Computed values

## IGZO (P2/m), W_In–O_i, Ga and Zn ordered in rows, charge +3, C1 symmetry, atom: the defect's O, with 1 O and 1 W as neighbours
r²SCAN results
remark: further local modes may be missing
bond angle θ(O-O-W): 119 degrees

## the gas-phase dissociative ionization e⁻ + 1,4-C6H4(NH2)2 → C6H6N (SMILES Nc1cc[c]cc1) + NH2⁺ + 2 e⁻, parent molecule: 1,4-diaminobenzene
B2GP-PLYP-D3(BJ)//ωB97X-D3(BJ) results
remark: this method's mean absolute error is over its lab check's limit
minimum energy thermochemically required for the reaction at 0 K: 15.48 eV